Computed values

CdNi2Br6 in C2/m, sheet, 2 layers; rev-vdW-DF2; total magnetic moment per atom: 0.4 Bohr magnetons per atom